Calculated properties

At the r2SCAN+rVV10 level, 1L-WSe₂ in contact with Fe (100) shows a unrelaxed work of separation of 0.967 J/m², a spacing of 2.50 Å, a work function of the contact of 3.84 eV and a change of vacuum level on adding the sheet of 0.182 eV.